We ran r2SCAN ΔSCF on a Zn atom (with a share of the trapped electrons; neighbours O at 1.92 and 2.05 Å; H at 1.81 Å; nearest metal In at 2.54 Å; 1.25 Å from the defect) at an O vacancy with one H 2.5 Å away (charge -1; as H on metal; the missing O was bonded to 1 In and 2 Zn; the metals nearest to the vacant site are Zn at 1.2 Å, In at 1.9 Å, Zn at 2.8 Å, Ga at 3.1 Å and Ga at 3.4 Å) in a-InGaZnO4 (low density, 5.24 g/cc) (remark: not checked against measurements; a learned potential made the glass; metals trap two of the electrons, and in HSE06 such forms are almost never as stable as charge +1; without the cell's charged background, about 0.2 eV higher per unit of positive charge) and found that its Zn 2p XPS binding energy shift vs. the mean over Zn atoms in the defect-free film is 0.27 eV.